At the DFT (r2SCAN) level, a Zn atom (bonded to 5 O; 2.87 Å from the defect) at interstitial H (charge -1; as H on metal; nearest metals In at 1.8 Å, Ga at 2.7 Å, Zn at 2.9 Å, Ga at 2.9 Å and In at 2.9 Å) in a-InGaZnO4 model prepared by cooling at 3 K/ps (remark: not checked against measurements; a learned potential made the glass; usually not the lowest form at this charge; includes a lasting rearrangement of the glass; without the cell's charged background, about 0.2 eV higher per unit of positive charge; with the core hole its sign may differ) shows an initial-state Zn 1s binding-energy shift (relative to its element's mean in the defect-free film) of 0.12 eV and an initial-state Zn 1s binding-energy shift (relative to the same atom without the defect) of 0.14 eV.